Computed values

| formula | space group | case | functional | result |
|---|---|---|---|---|
| SnBi₂Te₄ | Cmme | - | PET-OMAD-S (machine-learned potential) | volume 34 Å³/atom |
| calcite-type GaBO3 | R-3c | +3% biaxial strain in the (0001) plane, other dimensions held | PBE0@PBE | calculated minimum vertical band gap 5.504 eV |